1. BH2F(a) → BHF(a) + H(a) on the Mo(321) facet: harmonic transition-state theory on RPBE//rev-vdW-DF2 log10 of the forward rate constant in s⁻¹ (200 °C) 12.5, log10 of the forward rate constant in s⁻¹ (300 °C) 12.6, log10 of the forward rate constant in s⁻¹ (400 °C) 12.7, log10 of the backward rate constant in s⁻¹ (300 °C, per site at unit coverages) 7.0, log10 of the reaction probability per collision from the gas (300 °C) 0.0
2. monoclinic HfO2 (P21/c), vanadium (V, which isn't a vacancy) on Hf's site, in its lowest form at each charge: HSE06 (remark: not checked against measurements) relaxation volume (charge +1, Fermi level at the valence band top) -3.7 Å³, relaxation volume (charge +1, Fermi level at the conduction band bottom) -3.7 Å³, slope of the formation energy with tensile biaxial strain in the (001) plane (charge +1, Fermi level at the valence band top) 203 meV/%, slope of the formation energy with tensile strain under uniaxial stress along [100] (charge +1, Fermi level at the valence band top) 74 meV/%
3. gaseous ZrF2Cl2, name: dichlorodifluorozirconium: ωB97M-V//ωB97X-D3(BJ) change in the cation's energy on relaxing from the neutral's geometry -0.85 eV, change in the anion's energy on relaxing from the neutral's geometry -0.85 eV
4. reaction CH3C(CH2)C(CH3)CH3* → dmbd* + H* on Ru(0001), dmbd: 2,3-dimethylbutadiene: harmonic transition-state theory on r2SCAN+rVV10//rev-vdW-DF2 (remark: the same calculation in rev-vdW-DF2 missed its lab check on barriers) log10 of the forward rate constant in s⁻¹ (200 °C) 11.6, log10 of the forward rate constant in s⁻¹ (300 °C) 11.8, log10 of the forward rate constant in s⁻¹ (400 °C) 11.9, log10 of the backward rate constant in s⁻¹ (300 °C, per site at unit coverages) 4.8
5. Al(EtCp)Cl adsorbed on Al/Co-terminated CoAl(110): RPBE//rev-vdW-DF2 (remark: the same calculation in rev-vdW-DF2 missed its lab check) formation energy (against Al(s), CH4(g), HCl(g) and H2(g)) 5.68 eV
6. reaction chd* → cyclo[CH2CHCHCHCHCH]* + H* on Al-terminated RuAl(100), chd: 1,3-cyclohexadiene: RPBE//rev-vdW-DF2 (remark: the program warned about an electronic state) activation barrier from the adsorbed reactant 1.10 eV, energy of the transition state relative to the gas-phase reactant 0.38 eV
7. gaseous CuF2⁺, cation of: copper difluoride: ωB97M-V//ωB97X-D3(BJ) (remark: a ground state's spin is unsure) ground-state spin multiplicity 3
8. the gas-phase reaction B(CF3)Cl2 → B(CF3)Cl + Cl: ωB97M-V//PBE0-D3(BJ) (remark: not checked against measurements) bond dissociation enthalpy at 298 K 518.6 kJ/mol, Gibbs energy of reaction at 298 K and 1 bar 476 kJ/mol, Gibbs energy of reaction at 500 K and 1 bar 447 kJ/mol, Gibbs energy of reaction at 700 K and 1 bar 418 kJ/mol
9. cubic BAs (F-43m), interstitial Fe, with the pure elements as reservoirs: rev-vdW-DF2 with HSE06 band edges (remark: a lower state may be missing; not checked against measurements) formation energy with Fermi level in mid gap 3.11 eV, most stable charge with Fermi level in mid gap 0.00 e
10. CH2CC(ads) on TiSi2(021) (C49 structure, Si termination, a < c < b): RPBE//rev-vdW-DF2 (remark: the same calculation in rev-vdW-DF2 missed its lab check) formation energy (against CH4(g) and H2(g)) 4.68 eV
11. the gas-phase ion-pair formation e⁻ + In(OiPr) → In⁺ + OiPr⁻ + e⁻: r2SCAN-D4//ωB97X-D3(BJ) (remark: not checked against measurements) thermochemical threshold energy at 0 K 7.61 eV
12. the second transition state in the aqueous cleavage of the Si-Si bond of SiH2(OH)-Si(SiH3)2GeH3 (a cluster model of SiGe) by HF, 3 further explicit waters, etchant at 1 mol/L, associative path; at this point: Si-Si breaks: B3LYP-D4/C-PCM Si-Si distance (bond to the leaving group) 3.418 Å, magnitude of the imaginary frequency 50 cm-1
13. amorphous indium-zinc oxide (1:5 In:Zn), O atom (bonded to 4 Zn; 3.97 Å from the defect) at an O vacancy (charge +2; the missing O was bonded to 4 Zn; nearest metals Zn at 2.1 Å, Zn at 2.5 Å, Zn at 2.6 Å, Zn at 2.7 Å and Zn at 3.7 Å): HSE06 on r2SCAN geometries (remark: such values missed their lab check; a learned potential made the glass; includes a lasting rearrangement of the glass) quadrupole coupling C_Q of ¹⁷O 2.67 MHz
14. a-InGaZnO4 (cooling rate 270 K/ps), Zn atom (neighbours O at 1.90, 2.01 and 2.06 Å; nearest metal Ga at 2.78 Å; 1.9 Å from the defect) at an O vacancy (charge +1; the missing O was bonded to 1 In and 3 Zn; nearest metals In at 1.6 Å, Zn at 1.9 Å, Zn at 2.3 Å, Zn at 2.4 Å and Ga at 3.6 Å): HSE06 on r2SCAN geometries (remark: not checked against measurements; a learned potential made the glass; the isotropic part lacks core polarization; this form is never the stable one in HSE06) isotropic ⁶⁷Zn hyperfine coupling 140 MHz, principal ⁶⁷Zn hyperfine value (smallest in size) 132 MHz, principal ⁶⁷Zn hyperfine value (middle in size) 134 MHz, principal ⁶⁷Zn hyperfine value (largest in size) 153 MHz
15. adsorbed AlCl2I on Al/Ir-terminated IrAl(110): detailed balance with unit sticking on RPBE//rev-vdW-DF2 (remark: the same calculation in rev-vdW-DF2 missed its lab check on binding energies) log10 of the desorption rate constant in s⁻¹ (200 °C) 1.1, log10 of the desorption rate constant in s⁻¹ (300 °C) 3.9, log10 of the desorption rate constant in s⁻¹ (400 °C) 5.8
16. GaAl7N8 (Cm), interstitial B, an ordered alloy: G0W0@r2SCAN + r2SCAN relaxation energies (remark: a lower state may be missing; an unsure finite-size correction; the host's gap may be too narrow; not converged with the cell's size; not checked against measurements) transition level above valence band (+3/+2) 2.73 eV
17. layered hexagonal Al0.83Sc0.17N doped with 4.17 cat% La, held flat, relaxed lattice parameters and positions (zero stress), one Al38Sc8La2N48 SQS, no configurational averaging: r2SCAN+rVV10 effective coordination number of N 4.3, mean bond length of N 1.987 Å
18. clean Cu(111) vs. amorphous HfO2 with 6.7 OH/nm², initial uptake of tetrakis(tert-butoxo)hafnium after the inhibitor 3-hexyne (100 Pa; a full layer wherever it stays), precursor supplied at 10 Pa: transition-state theory on optB88-vdW//r2SCAN+rVV10 (no better than guessing on published processes) (remark: r2SCAN+rVV10 missed its lab check on sticking probabilities; first steps on ideal surfaces, not a film's selectivity; one patch of a glass that a learned potential made; this approach missed its lab check on selectivity; uptake on Cu(111) is rough) log10 of the uptake rate on Cu(111) over that on HfO2 (150 °C) -0.5
19. the reactant complex of the gas-phase ligand exchange MoF6 + SiH3N(CH3)2 → Mo(N(CH3)2)F5 + SiH3F, singlet: ωB97X-D3(BJ) Mo-F distance (bond that the reaction breaks) 1.88 Å, Mo-F Mayer bond order (bond that the reaction breaks) 0.84, Si-N distance (bond that the reaction breaks) 1.81 Å, Si-N Mayer bond order (bond that the reaction breaks) 0.83, Mo-N distance (bond that the reaction forms) 2.36 Å, Mo-N Mayer bond order (bond that the reaction forms) 0.54
20. the aqueous equilibrium [GeCl3(OH)] + H2O ⇌ [GeCl3(OH)2]⁻ + H⁺: ωB97M-V/SMD//B3LYP-D4 with no outer waters and a literature proton hydration energy (remark: this method missed its lab check; the method's mean absolute error on like measurements is 4.1 log units) pKa at 25 °C -1.8, standard Gibbs energy of reaction at 25 °C -10.5 kJ/mol
21. gas-phase reaction SiH2Cl2 + NH3 → SiHCl2(NH2) + H2: transition-state theory on CCSD(T)//PBE0-D3(BJ) (remark: not checked against measurements; the barrier from the reactants' complex may be much higher) log10 of the rate per molecule in s⁻¹ under 100 Pa of the co-reactant (200 °C) -14.6, log10 of the rate per molecule in s⁻¹ under 100 Pa of the co-reactant (300 °C) -11.5, log10 of the rate per molecule in s⁻¹ under 100 Pa of the co-reactant (400 °C) -9.3
22. brookite TiO2 with 2 Ti replaced by Te in a cell of 8 formula units, one quasi-random cell, stress-free, space group Pc: HSE06 on r2SCAN+rVV10 geometries (remark: not checked against measurements; the brookite cell's phonons weren't tested) theoretical band gap 3.09 eV
23. gaseous ZnMe(NiPr2), name: (diisopropylamido)(methyl)zinc: ωB97M-V//ωB97X-D3(BJ) (remark: not checked against measurements) vertical ionization energy 7.28 eV, adiabatic ionization energy 7.05 eV
24. 2-atom Mo cluster on CH3-covered Si(111) with full coverage of one CH3 on each top-layer Si atom: r2SCAN+rVV10 (remark: this method missed its lab check; reactions weren't searched for, so a lower one may exist) energy of a form that breaks surface bonds, relative to the lowest intact form -2.22 eV